| Compound | Space group | Case | Method | Remark | Principal ¹³⁹La hyperfine value (smallest in size) [MHz] | Principal ¹³⁹La hyperfine value (middle in size) [MHz] | Principal ¹³⁹La hyperfine value (largest in size) [MHz] |
|---|---|---|---|---|---|---|---|
| hexagonal La2O3 | P-3m1 | Si on La's site next to Y on La's site, charge 0, spin 1/2, about Cs symmetry, nucleus: La with 7 O at 2.35 to 2.76 Å, 3.98 Å from the atom with the most spin, mean of 2 alike | hybrid DFT (HSE06) | this charge is never the stable one; the isotropic part lacks core polarization | 24.4 | 25.4 | 26.0 |
| ordered Hf0.5Zr0.5O2 | Pc | lanthanum-tungsten pair (La_Zr–W_Hf), polar orthorhombic phase, Hf and Zr in alternate (001) planes, charge -3, spin 1, about C1 symmetry, nucleus: La with 8 O at 2.22 to 2.65 Å, part of the defect, 3.66 Å from the atom with the most spin | hybrid DFT (HSE06) | hardly checked against measurements for such a metal; the isotropic part lacks core polarization | 2.20 | 2.89 | 3.92 |
| monoclinic zirconia | - | carbon-lanthanum pair (C_O–La_Zr), charge 0, spin 1/2, on the O site with 4 Zr at a mean 2.21 Å, about C1 symmetry, nucleus: La with 6 O at 2.25 to 2.46 Å and 1 C at 2.57 Å, part of the defect, 2.57 Å from the atom with the most spin | hybrid DFT (HSE06) | the isotropic part lacks core polarization | -8.92 | -13.7 | 39.1 |